Computed values

bare monoclinic-phase HfO2 (-111) substrate, F atom (bonded to Hf of the surface) of reacted MoF6 (split into F5Mo (on Hf and O) and F (on Hf)), coverage 0.76 per nm² | r2SCAN+rVV10 (remark: other products may be lower) | bond length between adsorbate F and surface Hf 2.03 Å | height along the surface normal, measured from the adsorbate-free slab's topmost heavy atom 0.3 Å